Calculated properties

r2SCAN run on UAuCu4 (F-43m), neutral U-on-Au antisite, 24-atom cell (remark: not the ground state; doubtful: the cells may be in different spin or electronic states, so their differences needn't come from the stated change) finished: density of states within about 0.4 eV of the Fermi level = 0.734 states/eV per atom, spin polarisation near the Fermi level = 26.97 %, net spin moment of the cell = 8.757 μB, largest spin moment on one atom = 1.944 μB
HSE06 run on A15 Nb3Ge (Pm-3n, cubic) finished: density of states within about 0.4 eV of the Fermi level = 0.901 states/eV per atom
BEEF-vdW run on Hf2TiTe6 (R-3, rhombohedral) finished: density of states within about 0.4 eV of the Fermi level = 0.410 states/eV per atom
HSE06 run on Sr2Ir2CuSi3 (Amm2, orthorhombic), neutral O at an interstitial site, 32 atoms/cell finished: density of states within about 0.4 eV of the Fermi level = 0.294 states/eV per atom
r2SCAN run on Ba10Bi4O3 (I4/mmm, tetragonal), Bi-site Si (9-fold site), 1-in-8 replacement finished: density of states within about 0.4 eV of the Fermi level = 0.432 states/eV per atom
PBEsol run on Fe4Co (P-3m1, trigonal) finished: density of states within about 0.4 eV of the Fermi level = 1.428 states/eV per atom
HSE06 run on Ga7AlN6P2 (P3m1), neutral Al interstitial, 48-atom cell finished: density of states within about 0.4 eV of the Fermi level = 0.060 states/eV per atom
HSEsol run on GeSiCSn (Pm), neutral Ge vacancy (next to 1 Si and 3 Sn), 32-atom cell finished: density of states within about 0.4 eV of the Fermi level = 0.080 states/eV per atom
HSE06 run on Zr3Co2In3 (P31m, trigonal), neutral In interstitial, 24 atoms/cell finished: density of states within about 0.4 eV of the Fermi level = 0.450 states/eV per atom
r²SCAN+SOC run on W3Si5C8 (Cm, monoclinic), neutral W-site vacancy (site 3 of 3), 32 atoms/cell finished: density of states within about 0.4 eV of the Fermi level = 0.162 states/eV per atom
PBEsol run on Ta3W4Cr (P4/mmm, tetragonal), Cr-site Mo, 1-in-4 replacement finished: density of states within about 0.4 eV of the Fermi level = 0.547 states/eV per atom
r²SCAN+SOC run on Zr3TiN4 (Cmmm), neutral N interstitial, 32-atom cell finished: density of states within about 0.4 eV of the Fermi level = 0.331 states/eV per atom
LDA run on LaNi2GeN (C2/c, monoclinic), neutral Ni-site vacancy, 30 atoms/cell finished: density of states within about 0.4 eV of the Fermi level = 0.633 states/eV per atom
GAM run on Ru3P2 (P-3m1, trigonal), neutral P-site vacancy, 30 atoms/cell finished: density of states within about 0.4 eV of the Fermi level = 0.682 states/eV per atom
WC run on Zr4NbC5 (R-3m, rhombohedral), C-site N (site 1 of 3), 20% N doping finished: density of states within about 0.4 eV of the Fermi level = 0.256 states/eV per atom
r²SCAN+D3(BJ)-ATM run on L12 TiAl3, Ti-site Nb, 1-in-8 replacement finished: density of states within about 0.4 eV of the Fermi level = 0.514 states/eV per atom